[PBEsol] NbN (Fm3̄m, no. 225), constant hydrostatic P = −2 GPa, (110)[11̄0] shear, other σij relaxed, stress and strain referenced to the state under P alone (remark: in r2SCAN the structure is unstable, or nearly so, even before it's strained): true shear stress at a shear strain of 21% = 26.0 GPa, true shear stress at a shear strain of 24.5% = 23.9 GPa
[r2SCAN with semicore states] a-Ga-Zn-O (cation ratio Ga:Zn = 5:1), O atom (bonded to 3 Ga at 1.78 to 2.09 Å), quenched, defect-free, sample ID 7 (remark: such values missed their lab check; a learned potential made the glass): ¹⁷O NMR quadrupolar coupling parameter C_Q = 5.30 MHz
[r2SCAN+rVV10] I-covered Rh(111) at a coverage of 1.3 I atoms/nm², starting from the clean surface, periodic surface cell, 0.75 nm² in area (remark: its electronic state is in doubt; r2SCAN+rVV10's magnetism here may be an artefact): average net charge from Bader analysis per added I atom in the fcc hollow position, coordinated by 3 Rh = -0.07 e, mean bond length d_I–Rh of an fcc-site I adatom bonded to 3 Rh = 2.656 Å
[r2SCAN+rVV10] charge-compensated Eu-doped tetragonal Hf₀.₅Zr₀.₅O₂ (P42/nmc) with Eu on 12.5% of cation sites and vacancies on 3.12% of O sites, unstressed, disorder represented by a single Hf₁₄Zr₁₄Eu₄O₆₂ quasirandom cell (remark: not checked against measurements; the tetragonal cell is distorted, and is tetragonal only on average; nearer to cubic than to tetragonal): smallest pseudocubic lattice constant = 5.128 Å, length of the middle pseudocubic axis = 5.142 Å, largest of the three pseudocubic cell lengths = 5.144 Å
[r2SCAN+rVV10] SiO₂ (amorphous, OH coverage 4.1 nm⁻²), reaction O-H* + O-GaCl2* → (O)2GaCl* + HCl (later ligand exchange; following O-H* + GaCl3 → O-GaCl2* + HCl; the grafted Ga is bonded to one O and one OH of the surface), simulation box cross-sectional area: 1.45 nm2 (remark: one patch of a glass that a learned potential made): ZPE correction to the forward activation energy = -0.10 eV
[PBEsol on HSE06 geometries] hexagonal La₂O₃ (P3̄m1, no. 164), Y(La) defect, charge -1, spin 1/2, about Cs symmetry, nucleus: O with 1 Y at 2.28 Å and 3 La at 2.30 to 2.35 Å, 4.57 Å from the atom with the most spin (remark: the defect's images may have set the spin's place): isotropic ¹⁷O HFCC = -0.22 MHz, ¹⁷O dipolar hyperfine coupling T (A∥ = a_iso + 2T) = -2.67 MHz, e²qQ/h for ¹⁷O = 0.76 MHz, Voronoi atomic spin population ρ = 0.052 electrons
[HSE06] corundum (Al₂O₃), diffusion of interstitial Ta, path: the lowest for long-range travel along one line, charge +2 (remark: a rival form or path lies close; the supercell may bias an open shell's anisotropy; not checked against measurements): lowest principal value of the migration dipole tensor, P_saddle − ⟨P_ground⟩ with the ground state averaged over its orientations (positive when it dilates the lattice) = -2.8 eV, middle eigenvalue of ΔP = P_saddle − ⟨P_ground state⟩, with ⟨ ⟩ the average over orientations (positive for lattice expansion) = 5.7 eV, largest eigenvalue of ΔPij = Pij(saddle) − ⟨Pij(ground state)⟩ averaged over orientations (positive for lattice expansion) = 6.4 eV
[r2SCAN] crystalline AlAs (F-43m) containing 6.25 Se_As impurities per hundred As sites (1.4×10²¹ cm⁻³), periodic dopants in charge state q = 0, undoped lattice parameters from r2SCAN, w/o SOC (remark: the same calculation in HSE06 missed its lab check): EF − E_VBM = 2.332 eV, optical effective mass of the conduction electrons = 0.437 m₀, Drude plasma frequency = 2.07 eV
[PBEsol ΔSCF on r2SCAN+rVV10 geometries] clean (1̄11) face of ZrO₂ in the monoclinic phase, Se atom (in HSe; bonded to H, and to 2 Zr of the surface) of reacted H2Se (split into HSe (on Zr) and H (on O)), θ = 0.75 nm⁻² (remark: its lab check passed, but had no case like this; its calibration, in a metal, may not carry over; other products may be lower): Se 3d5/2 binding energy (referenced to the vacuum level of the adsorbate-free surface, calibrated to one measured line) = 59.10 eV
[r2SCAN] a Si dangling bond (backed by two Si and one Ge) with added H near the interface of nitrided SiO2 on Si0.75Ge0.25(110) strained to Si, 1.0 Å into the Si0.75Ge0.25 from interface 2 (remark: one site in one model; shallow levels aren't counted; a lower structure may be missing): stable charge from the valence band maximum to the conduction band minimum of Si₀.₇₅Ge₀.₂₅ = 0.00 e
[PBEsol on HSE06 geometries] tetragonal SrTiO₃, Ni(Ti) defect, charge -1, spin 1/2, about C1 symmetry, nucleus: O with 1 Ni at 1.90 Å, 1 Ti at 1.99 Å and 4 Sr at 2.65 to 2.77 Å, 1.9 Å from the atom with the most spin (remark: some of the distortion may be the host's own): isotropic ¹⁷O HFCC = -11.7 MHz, ¹⁷O dipolar hyperfine coupling T (A∥ = a_iso + 2T) = -1.19 MHz, e²qQ/h for ¹⁷O = -6.05 MHz, Voronoi atomic spin population ρ = 0.000 electrons
[HSE06] Si on C's site near the interface of nitrided SiO2 on the polar faces of 4H-SiC, 0.7 Å into the 4H-SiC from interface 1, the Si face, (0001), of 4H-SiC against nitrided SiO2, at a site bonded to 4 Si (remark: one site in one model): total spin moment in charge state +2 = 0.00 μB, shortest bond length of the Si atom, to C, charge state +2 = 1.855 Å, IAO-based partial atomic charge on Si at total charge +2 = 0.88 e
[r2SCAN] O vacancy near the interface of Al-doped HfO₂/SiO₂ on Si(001), 0.2 Å into the amorphous HfO2 from interface 3, the second interface of SiO2 with HfO2, total charge +1, reaction: H in the O vacancy → the vacancy + H on a nearby anion (remark: one path at one site in one model; an end point may not be fully relaxed; the products have a lower arrangement; only H's modes are counted; not checked against measurements): forward-barrier shift from zero-point motion with hydrogen = -0.083 eV, zero-point energy correction to the forward activation energy, with deuterium = -0.059 eV, ZPE(transition state) − ZPE(final state) for hydrogen = -0.158 eV, ΔE_ZPE,rev (D) = -0.112 eV, zero-point energy contribution to ΔE of reaction, with hydrogen = 0.075 eV, reaction-energy shift from zero-point motion for ²H = 0.053 eV
[HSE06] amorphous In-La oxide (In:La = 5:1) (remark: a learned potential made the glass; not checked against measurements): fraction of the highest occupied orbital localized on In = 5 %, fraction of the highest occupied orbital localized on La = 2 %, fraction of the highest occupied orbital localized on O = 94 %
[rev-vdW-DF2 on r2SCAN+rVV10 geometries] amorphous Ta3N5, reaction Ta-N + HCl → Ta-Cl + H-N of one molecule with one Ta-N bond, at one 1.97 Å bond picked for a low transition state, with the attacked Ta bonded to 5 N, and the leaving N to 3 Ta at angles of 100° and 135° to the bond (remark: the same calculation in r2SCAN+rVV10 missed its lab check on reaction energies; a learned potential made the glass; other bonds change too; the search is unsure in glasses with a metal; the molecule falls apart with no barrier; the attacked bond doesn't fully break): ΔE_rxn (vs. free molecule + empty glass, negative = favourable) = 0.08 eV
[HSE06] monoclinic HfO2 (P21/c), Lu on Hf's site next to Nb on Hf's site, charge -1, spin 1/2, about C1 symmetry, nucleus: Nb with 7 O at 2.00 to 2.27 Å, part of the defect and with the most spin (remark: transition-metal guests' couplings missed their lab check; much of the isotropic part may be the PAW potential's error; the PAW potential put a test molecule's isotropic part far off; the orbital term is left out, and may be large): ⁹³Nb HFC principal value (smallest in magnitude) = -64.1 MHz, principal component of A(⁹³Nb) with the second-largest absolute value = -254 MHz, largest-magnitude ⁹³Nb A-tensor eigenvalue = -441 MHz, A_iso,core(⁹³Nb) = -49.1 MHz
[PBEsol] wz-AlN:Ga,Gd with 4.17% Ga and 4.17% Gd as percentages of all cation sites, no applied stress, one quasirandom Al₄₄Ga₂Gd₂N₄₈ supercell, single-domain homogeneous reversal by way of the h-BN-type structure: Ps along c (ΔP/2) = 130.5 μC/cm2
[r2SCAN] a-In–Ga–Zn–O with cation ratio In:Ga:Zn = 2:1:1, In atom (bonded to 6 O; 3.50 Å from the defect) at an O vacancy with one H 2.6 Å away (charge -1; as H on metal; the missing O was bonded to 2 In and 2 Zn; the metals nearest to the vacant site are Zn at 1.6 Å, In at 1.9 Å, In at 2.1 Å, Zn at 2.5 Å and Zn at 3.5 Å) (remark: such values missed their lab check, which had only other elements; a learned potential made the glass; metals trap two of the electrons, and in HSE06 such forms are almost never as stable as charge +1): ¹¹⁵In NQCC (C_Q) = 170 MHz, quadrupole asymmetry parameter η = 0.55
[optB88-vdW//rev-vdW-DF2] Ir(CF₃C(O)CC(CF₃)O)(CO)₂/Ir(100) adsorption system (remark: the same calculation in rev-vdW-DF2 missed its lab check): formation energy E_f with respect to solid iridium and gaseous CH₄, H₂O, HF and H₂ = 10.39 eV
[HSE06 on r2SCAN+rVV10 geometries] ZrSSe-GaSe heterobilayer in AbbA BcA stacking with ZrSSe uppermost, its S atoms at the interface, Zr in the middle and Se outermost, stacking written from the bottom layer up, anion sites capitalized, lattice mismatch fully accommodated by strain (remark: not checked against measurements): theoretical VBM–CBM gap = 1.27 eV
[HSE06] SiO₂ on InGaZnO₄ (both amorphous, model 2), O atom (bonded to 2 Si at 1.63 to 1.64 Å with an angle of 126°; 2.7 Å from the defect's centre; 1.1 Å into the amorphous SiO2 from the interface) at an O vacancy with added N (charge -1; 1.7 Å into the amorphous SiO2 from the interface) in a stack (remark: one small model of the interface): q_IAO(O) in the ground state = -0.94 e
[PBEsol on rescaled r2SCAN geometries] CuAl2 (I4/mcm), free-standing 1.1 nm thick (100) film, 11 atomic layers, both faces Al-terminated and cut 1.09 Å above the next Al layer, with 3.5 N atoms/nm² adsorbed in an ordered layer on the top face, 300 K, current along [010] (remark: not checked against measurements; partly reconstructed from the ideal cut): ballistic conductance divided by width (Gb/W) = 8.94 G₀/nm, G_ballistic/A = 0.629 ×10¹⁵ S/m², bulk-normalized ballistic conductance per area = 0.659, σ/σ_bulk (same constant τ) = 0.351, ballistic conductance normalized to the clean-film value in the same crystallographic direction = 0.704
[ωB97M-V//r2SCAN+rVV10] GaF3(01-12) at its fivefold site, reaction Ga* + 3 F* + en(g) → Ga vacancy + GaF3(en)(g) (en = ethylenediamine) at a top Ga atom (originally bonded to 5 F), 2.01 nm² cell (remark: not checked against measurements): overall reaction energy per removed atom = 2.49 eV
[r2SCAN] a-In-Ga-O (cation ratio In:Ga = 2:1), O atom (bonded to 3 In and 1 Ga; 3.35 Å from the defect) at an O vacancy (charge +2; the missing O was bonded to 4 In; nearest metals In at 2.1 Å, In at 2.2 Å, In at 2.4 Å, In at 2.7 Å and In at 3.2 Å) (remark: not checked against measurements; a learned potential made the glass; without the cell's charged background, about 0.2 eV higher per unit of positive charge; with the core hole its sign may differ): initial-state O 1s binding energy relative to the average for oxygen in the defect-free film = 0.64 eV, initial-state ΔBE(O 1s) vs. the same atom without the defect = 0.10 eV
[LDA] CaTiO₃ perovskite, 1 Ca replaced by K and 1 Ti replaced by Nb, 8 formula units, P1, one SQS, σij = 0, pseudocubic frame with a ≤ b ≤ c (remark: not checked against measurements; the perovskite cell's tilts and polarity may come from its cation order; the cell is polar, so this may be a frozen ferroelectric's response; includes local shifts around the defects): polarization estimated from nominal ionic charges = 9.1 μC/cm2
[r2SCAN+rVV10] bare Ti-terminated TiN(111), etch step CH3F(g) → CH3 (on 3 Ti) + F (on 3 Ti) (CH3F breaking its C-F bond), periodic surface cell, 0.93 nm² in area (remark: not checked against measurements; its electronic state is in doubt; r2SCAN+rVV10's magnetism here may be an artefact): activation energy Ea, referenced to the adsorbed state = 0.27 eV, reverse barrier = 4.48 eV
[r2SCAN+rVV10] Ge3≡Ge• dangling bond near the HfO₂/Ge(001) interface, 0.7 Å into the Ge from interface 2, the lower (001) face of Ge against HfO2, total charge 0, reaction: Ge-H + H′2 → Ge-H′ + HH′ (remark: one path at one site in one model; an end point may not be fully relaxed; the path dips below its start; not checked against measurements): energy change of the reaction (products minus reactants) = 0.00 eV
[RPBE] Pt at the Σ5 (210)/[001] symmetric tilt GB in body-centred cubic Mo, one solute per 0.89 nm² of boundary area (remark: only its sign in r2SCAN was checked against measurements; the fracture surfaces are metastable): change in ideal work of separation per segregant atom, Rice-Wang thermodynamic model, segregant at its most favourable site on either fracture surface (negative if embrittling) = -0.74 eV
[transition-state theory on rev-vdW-DF2//r2SCAN+rVV10] clean buckled-dimer Ge(100)-p(2×2), reaction ZrCl4 → ZrCl3* + Cl* (dissociative adsorption), slab model with a 1.28 nm² lateral cell (remark: r2SCAN+rVV10 missed its lab check on barriers): log₁₀ of the first-order rate constant for reaction from the adsorbed state, in s⁻¹, at 100 °C = 10.0, log₁₀ of the first-order rate constant for reaction from the adsorbed state, in s⁻¹, at 200 °C = 10.6, log₁₀ of the first-order rate constant for reaction from the adsorbed state, in s⁻¹, at 300 °C = 10.9, log₁₀ of the first-order rate constant for reaction from the adsorbed state, in s⁻¹, at 400 °C = 11.2
[optB88-vdW//rev-vdW-DF2] the reaction Ti(CH3)Cl3* + SiCl3* → Ti(CH3)Cl2* + SiCl4* on Si/Ti-terminated Ti5Si3(0001) (remark: this method puts whole depositions too far uphill; the program warned about an electronic state): ΔrE for separately adsorbed species = 0.56 eV
[r2SCAN+rVV10] amorphous Si₂N₂O terminated with 1.7 NH₂, 3.4 OH and 3.4 NH groups per nm², etch step (*N)(*O)2Si(NH2) + HF(g) + H2O(g) → (*N)(*O)2SiF + H2O(g) + NH3(g) (HF replacing NH2, with H2O as the proton's relay), reacting Si: initial d(Si-O) = 1.63, 1.64 Å, d(Si-N) = 1.71, 1.72 Å, 1.71 Å bond broken, 1.18 nm² supercell (remark: one patch of a glass that a learned potential made; one site of one small amorphous model; the surface is metastable, as it has a lower form): ZPE correction to the activation energy from the adsorbed state = 0.04 eV, zero-point energy correction to the co-adsorption energy of the two reactant molecules = 0.17 eV
[HSE06] carbon substituting for oxygen together with added hydrogen near the amorphous Al₂O₃/amorphous InGaZn₄O₇ interface, 1.9 Å into the a-InGaZn₄O₇ from interface 1 (remark: one site in one model; the glass itself may hold the carrier; the passivant doesn't stay bonded at the defect; includes a wider rearrangement of the stack; this method missed its lab check): Et − Ev (0/-1), a-InGaZn₄O₇ = 2.44 eV